Crystal	Space group	System	Method	Computed minimum direct band gap [eV]
NaAgClBr	R3m	+0.75% biaxial strain in the (0001) plane	HSE06@PBE	3.713